First-principles data

| Compound | Symmetry | System | Theory | Remark | Result |
|---|---|---|---|---|---|
| Mg2HgSe3 | Cc | - | DFT-HSE06 | - | volume per atom 27.3 Å3/atom |
| monoclinic V4W5 | C2/m, No. 12 | (010) facet, 4.3 Å film | HSE03 | - | average DOS within approximately ±0.2 eV of the Fermi level 1.083 states/eV per atom |
| monoclinic Sc6AsSe5 | C2/m, No. 12 | - | DFT-r2SCAN | - | lattice parameter a 6.706 Å; lattice parameter b 11.63 Å; cell length c 6.710 Å; ρ 4.977 g/cm3; average distance from each atom to its closest neighbor 2.678 Å; mean interatomic distance between arsenic and its 6 nearest neighbouring atoms 2.635 Å |
| monoclinic KHgS | C2/m, No. 12 | (001) facet, 7.1 Å film | optB88-vdW | - | CBM depth below vacuum 2.24 eV |
| MgCd5S2Te4 | P1 | neutral Mg-on-Cd antisite (site 3 of 5), 24-atom cell, from the pure elements | LAK | doubtful: it includes the strain energy of another functional's geometry | E_f -0.98 eV |
| orthorhombic InSn5 | Cmmm, No. 65 | (010) facet, 21.6 Å film | DFT (LDA) | doubtful: it includes the strain energy of another functional's geometry | surface energy γ 0.67 J/m^2 |
| triclinic NiBiAsO5 | P-1, No. 2 | neutral V_{Bi}, 32-atom cell | DFT-r2SCAN | - | average outward displacement of the defect's nearest neighbors 0.119 Å; maximum atomic displacement in the host lattice 0.307 Å |
| trigonal LiRuF6 | P312, No. 149 | neutral V_{F}, 24-atom cell | DFT-PBEsol | - | calculated largest Eg near the Fermi energy 0.634 eV; calculated HOMO-LUMO gap 0.059 eV |
| orthorhombic Bi2Sb2S3Se3 | Pmc21, No. 26 | two-dimensional structure, 2 layers | DFT-PBEsol | - | electron effective mass 0.24 m_e |
| monoclinic Pd6TeSe7 | Cm, No. 8 | - | HSE06+D3(BJ) | - | calculated E_gap 0.00 eV |
| tetragonal CuMnTe2 | P-4m2, No. 115 | Cd_{Mn}, 25% Cd | PBEsol+SOC | doubtful: the smearing may have much effect on the result | total spin moment ms of the cell 11.3 Bohr magnetons |
| Sr2MgRh4Ge3 | C222 | Ga substituting for Ge (4-fold site), 1 in 9 | DFT-HSE06 | - | energy of substitution 0.00 eV |
| triclinic Cd6S4SeTe | P1, No. 1 | - | DFT-PBEsol | - | calculated largest Eg near the Fermi energy 0.269 eV; calculated HOMO-LUMO gap 0.269 eV |
| orthorhombic FeCo3B4 | Cmc21, No. 36 | - | DFT-PBEsol | - | magnetization M 0.09 μB/atom |
| Zr8C3N2 | C2/m | P substituting for C (site 2 of 2), 1 in 6 | DFT-PBEsol | - | energy of substitution 0.60 eV |
| monoclinic VSn3S6Se2 | Cm, No. 8 | neutral Cu_{i}, 24-atom cell, from the pure elements | PET-OMat-S (machine-learned potential) | - | E_f -0.84 eV |
| hexagonal Sc3FeGa3Sn2 | P-62m, No. 189 | (10-10) facet, 12.0 Å film | DFT (LDA) | - | E_vac − EF 3.62 eV |
| rhombohedral BaRh2Zn | R3m, No. 160 | - | BEEF-vdW | - | average DOS within approximately ±0.4 eV of the Fermi level 0.864 states/eV per atom |
| hexagonal CaYPt4Sn2 | P-6m2, No. 187 | (11-20) facet, 6.8 Å film | r2SCAN+SOC | doubtful: it includes the strain energy of another functional's geometry | surface energy γ 1.19 J/m^2 |
| tetragonal Hg2STe | I-42d, No. 122 | Br_{S}, 1 in 8 | DFT-PBEsol | - | energy of substitution -0.15 eV |
| cubic RhNiCuGa | F-43m, No. 216 | (110) facet, 4.1 Å film | optB88-vdW | - | average DOS within approximately ±0.2 eV of the Fermi level 0.960 states/eV per atom |
| orthorhombic La3Bi7 | Cmmm, No. 65 | (010) facet, 13.1 Å film | HISS | - | E_vac − EF 3.55 eV |
| orthorhombic Hf3AlN | Cmcm, No. 63 | Ru_{Hf} (15-fold site), 1 in 18 | rev-vdW-DF2 | doubtful: it includes the strain energy of another functional's geometry | energy of substitution 1.56 eV |
| monoclinic Hg3Zn5S4Te4 | Pm, No. 6 | neutral V_{Te} (site 1 of 4), 32-atom cell | DFT-r2SCAN | - | average outward displacement of the defect's nearest neighbors -0.324 Å; maximum atomic displacement in the host lattice 2.347 Å |
| monoclinic Cd6SSe4Te | Cm, No. 8 | neutral V_{Cd} (site 5 of 6), 36-atom cell | DFT-HSE06 | - | calculated largest Eg near the Fermi energy 1.403 eV; calculated HOMO-LUMO gap 0.000 eV |
| LaYPS | R3m | (11-20) surface, 6.1 Å film | DFT-r2SCAN | - | average distance from each atom to its closest neighbor 2.791 Å; geometric slab thickness excluding atomic radii 4.217 Å; shortest nearest-neighbor distance 2.709 Å |
| monoclinic TiMnO4 | P2/c, No. 13 | (001) facet, 9.7 Å film | DFT (LDA) | not the ground state; doubtful: it includes the strain energy of another functional's geometry | surface energy γ 1.66 J/m^2 |
| tetragonal NbCu2 | I4/mmm, No. 139 | (100) facet, 4.1 Å film | DFT-HSE06 | - | E_vac − EF 4.24 eV |
| trigonal MoSSe | P3m1, No. 156 | I_{Se} (site 3 of 3), 1 in 12 | DFT (LDA) | doubtful: it includes the strain energy of another functional's geometry | energy of substitution 1.27 eV |
| orthorhombic zinc metasilicate | Ibam, No. 72 | - | DFT-PBEsol | doubtful: the cells may differ in a second way, such as a distortion that only some of them made, so their differences needn't come from the stated change | electron effective mass 0.46 m_e |
| tetragonal MgCoNi2N | P4/mmm, No. 123 | - | DFT-PBEsol | - | second-order elastic constant C13 117.9 GPa; second-order elastic constant C33 379.2 GPa; second-order elastic constant C44 81.61 GPa; max. atomic spin moment ms 1.031 Bohr magnetons; Poisson's ratio (Voigt–Reuss–Hill average) 0.303; polycrystalline longitudinal elastic wave velocity vl 6.815 km/s |
| Cu3Au-type CrPt3 | - | Zr_{Pt}, 1 in 24 | HISS | doubtful | total spin moment ms of the cell 32.03 Bohr magnetons |